Simulation summary

* CuLa3 (100) (#44), thickness t = 3.6 Å: DFT-HSE06 D(E) averaged from about 0.2 eV below to about 0.2 eV above E_F 0.865 states/eV per atom
* Ru2Cr (100) (#12), thickness t = 18.5 Å: DFT-r2SCAN D(E) averaged from about 0.2 eV below to about 0.2 eV above E_F 1.003 states/eV per atom
* Mn5Ta4Ti (110) (#123), thickness t = 4.3 Å: DFT-PBEsol D(E) averaged from about 0.2 eV below to about 0.2 eV above E_F 1.377 states/eV per atom, spin polarization ratio near the Fermi energy -37.94 %, maximum local spin moment 1.732 μ_B
* NiCoW2 (#12): DFT-PBEsol D(E) averaged from about 0.2 eV below to about 0.2 eV above E_F 1.047 states/eV per atom, mean carrier speed at the Fermi energy 3.350 10⁵ m/s, G_Hill 71.41 GPa, Hill Young's modulus E_H 197.2 GPa, VRH Poisson's ratio 0.381, longitudinal sound velocity v_l (polycrystalline) 4.930 km s⁻¹